Computed values

With r²SCAN+rVV10, we obtain for the reaction Bi(CH3)3(g) → Bi(CH3)2* + CH3* (dissociative adsorption; Bi(CH3)2 goes to the As atom and CH3 to the In atom) at two bonded surface atoms (bare In and bare As) on bare InAs(110) surface (1.57 nm² supercell) (remark: this method missed its lab check on barriers; a higher saddle may lie on the way; a lower path may exist) an activation barrier (from the adsorbed state) of 1.38 eV, a transition-state energy (relative to the separated reactants) of 0.54 eV, a reverse barrier of 1.75 eV and an overall barrier (largest rise from any state to a later one) of 1.38 eV.
With HSE06-D3(BJ)//r²SCAN+rVV10 with a ωB97M-V cluster correction, we obtain for the reaction Si-H* + Zr(NMe2)4 → Si-Zr(NMe2)3* + HNMe2 (ligand exchange on a hydrogen-ended surface) on (111)-oriented silicon with H termination (1 H per surface Si) (cell area 1.15 nm²) (remark: not checked against measurements; a lower path may exist) an activation barrier (from the adsorbed state) of 0.80 eV, a transition-state energy (relative to the separated reactants) of 0.06 eV, a reverse barrier (from the adsorbed products) of 0.74 eV and an overall barrier (largest rise from any state to a later one, desorption included) of 0.80 eV.
With RPBE//r²SCAN+rVV10, we obtain for the reaction SiH2CH3* + H* → SiH2* + CH4(g) (elimination from an adsorbed fragment; the group's CH3 leaves with the other site's H) at two bonded surface atoms (Ge-SiH2CH3 and Ge-H) on otherwise H-terminated Ge(110) (1.36 nm² supercell) (remark: not checked against measurements) an activation barrier (largest rise from a minimum to a saddle) of 2.42 eV.
Calculations on the reaction N-H* + Ta(NMe2)5 → N-Ta(NMe2)4* + HNMe2 (first ligand exchange) on TiN(111), with a full layer of NH in the places of the next N (0.93 nm² cell) with r²SCAN+rVV10 (remark: this method missed its lab check on barriers; crowded by its periodic images; the path was followed in a higher electronic state) yield an activation barrier (from the adsorbed state) of 1.94 eV, a transition-state energy (relative to the separated reactants) of 0.99 eV and a reverse barrier (from an intermediate) of 0.18 eV.